DFT results

crystal	symmetry	theory	result
Sn4Sb3Te	Cmmm	r²SCAN	length of lattice vector a 8.774 Å; length of lattice vector b 12.38 Å; c 4.346 Å
Ag2GeTe3	Cc, monoclinic	r²SCAN	length of lattice vector a 7.615 Å; length of lattice vector b 13.54 Å; c 7.635 Å; density 5.936 g/cm³; average nearest-neighbor distance ⟨d_NN⟩ 2.658 Å; conventional unit cell angle β 107.5 °